Crystal & Symmetry & System & Method & Remark & Result \\
\hline
amorphous In-Ga-Zn oxide (In:Ga:Zn = 2:1:3) & - & O atom (bonded to 2 In, 1 Ga and 1 Zn at 1.87 to 2.25 Å), defect-free, quenched sample 5 & r²SCAN & such values missed their lab check; a learned potential made the glass & ¹⁷O quadrupole coupling constant (C_Q) 3.15 MHz; quadrupolar asymmetry 0.58 \\
SiHCl3 on tetragonal MoSi2(112), Si-terminated, precovered with CO (8.1 nm⁻²) & - & simulation cell of 1.24 nm² in the surface plane & optB88-vdW//rev-vdW-DF2 & the same calculation in rev-vdW-DF2 missed its lab check on clean surfaces; the surface itself rearranges; the layer rearranges into a lower form than its reference; an adsorbed state may be short-lived; the layer has a lower arrangement that the search missed; may include a further rebuilding of the surface & E_ad (negative = bound) -0.54 eV; E_ads − E_ads(clean surface), positive if weaker -0.04 eV \\
amorphous In-Ga oxide (In:Ga = 1:2) & - & O atom (bonded to 4 In; 3.45 Å from the defect) at an O vacancy holding one H (charge +1; as H on metal; the missing O was bonded to 2 In and 1 Ga; nearest metals Ga at 1.7 Å, In at 2.1 Å, In at 2.3 Å, Ga at 3.4 Å and Ga at 3.5 Å) & r²SCAN & not checked against measurements; a learned potential made the glass; without the cell's charged background, about 0.2 eV higher per unit of positive charge; with the core hole its sign may differ & initial-state ΔBE(O 1s) vs. the O mean in the defect-free film 0.47 eV; initial-state chemical shift of the O 1s XPS binding energy from the same atom's defect-free value 0.11 eV \\
a-In–Ga–Zn–O with cation ratio In:Ga:Zn = 10:1:1 & - & O atom (bonded to 3 In at 2.07 to 2.13 Å), no defects, quench #7 & HSE06 on r²SCAN geometries & such values missed their lab check; a learned potential made the glass & ¹⁷O quadrupole coupling constant (C_Q) 3.47 MHz \\
α-cristobalite SiO2(101) at 4.9 NH2/nm² & - & etch step (*O)3SiF + HCl(g) → (*O)2SiClF + *OH (HCl breaking the Si-O back bond), periodic slab with a lateral area of 1.63 nm² & HSE06-D3(BJ)//r²SCAN+rVV10 with a CCSD(T) cluster correction & r2SCAN+rVV10 missed its lab check on barriers; the surface is metastable, as it has a lower form & relative TS energy (separated reactants = 0) 1.27 eV; reverse barrier 0.47 eV \\
amorphous indium zinc oxide with an atomic In:Zn ratio of 1:1 & - & In atom (bonded to 5 O at 2.09 to 2.21 Å), no defects, quench #7 & r²SCAN & such values missed their lab check, which had only other elements; a learned potential made the glass & ¹¹⁵In nuclear quadrupole coupling constant (C_Q) -194 MHz; quadrupolar asymmetry 0.43 \\
a-In–Ga–Zn–O with cation ratio In:Ga:Zn = 3:1:1 & - & In atom (bonded to 6 O at 2.13 to 2.26 Å), no defects, quench #6 & HSE06 on r²SCAN geometries & such values missed their lab check, which had only other elements; a learned potential made the glass & ¹¹⁵In nuclear quadrupole coupling constant (C_Q) 136 MHz \\
vacant O site near the junction of Al2O3 with the (001) surface of Ge & - & in amorphous Al2O3, 6.0 Å from interface 1 (Al2O3 on the top Ge(001) surface), site bonded to 3 Al & HSE06 & one site in one model; includes a wider rearrangement of the stack; not converged with the cell's size; a lower structure may be missing; this method missed its lab check & Hubbard U of the defect level, U_eff, with q = +1 as the middle charge state -2.27 eV \\
oxidative addition reaction Pt(CH3)2(CO)2 + HBr → PtH(CH3)2Br(CO)2 in the gas phase & - & - & PBE0-D3(BJ)//ωB97X-D3(BJ) & the same calculation in ωB97M-V missed its lab check on activation energies & ΔH‡(298 K) relative to separated reactants on the singlet surface 97.5 kJ mol⁻¹ \\
CH3OH on the Ir(211) surface at a hexafluoroacetylacetonate precoverage of 1.6 nm⁻² & - & 1.82 nm² cell, hfac: hexafluoroacetylacetonate & r²SCAN+rVV10//rev-vdW-DF2 & the same calculation in rev-vdW-DF2 missed its lab check on clean surfaces & E_ad (negative = bound) -1.76 eV \\
gas-phase reaction WH3Cl2 + H2 → WH4Cl + HCl & - & - & collision-limit rate theory on PW6B95-D3(BJ)//ωB97X-D3(BJ) & the same calculation in ωB97M-V missed its lab check on rates; no saddle was found, and the real rate may be far lower; a second search found a slower path, over a saddle; strong spin-orbit coupling is left out & log10 k_∞ at 100 °C (upper limit, k_∞ in cm³ molecule⁻¹ s⁻¹) -28.3; log10 k_∞ at 200 °C (upper limit, k_∞ in cm³ molecule⁻¹ s⁻¹) -23.9; log10 k_∞ at 300 °C (upper limit, k_∞ in cm³ molecule⁻¹ s⁻¹) -21.1; log10 k_∞ at 400 °C (upper limit, k_∞ in cm³ molecule⁻¹ s⁻¹) -19.1 \\
bilayer In2S3 in the α-In2Se3 structure, fourfold sides facing inward, on the sliding path from AcBbA BcCaB to AcBbA CaAbC stacking & - & strain: +4% biaxial, stacking order: bottom → top, anions: uppercase & optB86b-vdW & not checked against measurements & formation energy of a shear domain wall within the FK model 0.728 eV/nm; line energy of a tensile domain wall in the Frenkel-Kontorova model 1.289 eV/nm; tensile domain wall width (Frenkel-Kontorova model) 4.98 nm \\
zinc-blende GaAs & F-43m & interstitial Ta, in its lowest form at each charge & r²SCAN & - & isotropic elastic dipole in charge state +2 with the Fermi level at the VBM (positive for lattice expansion) 8.0 eV \\
zinc-blende BP & F-43m & Sn-for-P substitution & r²SCAN with HSE06 band edges & unreliable, as a larger cell changes the relaxation energy greatly; this method missed its lab check on levels & structural relaxation energy after a defect of charge 0 captures an electron 0.14 eV \\
reaction Si2Cl6* → SiCl2SiCl3* + Cl* on Ni-terminated δ-Ni2Si(100) (axes b < a < c) precovered with 3.8 CO per nm² & - & simulation cell of 1.05 nm² in the surface plane & rev-vdW-DF2 & this method missed its lab check on clean surfaces' barriers; the layer rearranges into a higher form than its reference, and a lower one may exist; DFT didn't follow the whole path & intrinsic activation energy of the surface step, from the adsorbed reactant 0.42 eV \\
interstitial carbon near the 4H-SiC(0001)/Al2O3 interface & - & 0.6 Å into the amorphous Al2O3 from interface 2, the C face, (000-1), of 4H-SiC against Al2O3, bonded to 1 C + 1 O at charge +2, bonded to 1 Al + 1 C + 1 O at charge -4 & HSE06 & one site in one model; a metastable level; includes a wider rearrangement of the stack; not converged with the cell's size; this method missed its lab check; includes rebonding & optical transition level for charge -3 → -4 above E_V of 4H-SiC 2.80 eV; Franck-Condon shift in the final state of the -3 → -4 charge transition 1.31 eV; optical transition level for charge -4 → -3 above E_V of 4H-SiC 0.64 eV; Franck-Condon shift in the final state of the -4 → -3 charge transition 0.85 eV; offset ΔQ of the potential energy minima in the configuration coordinate diagram, -3/-4 5.0 amu^½ Å \\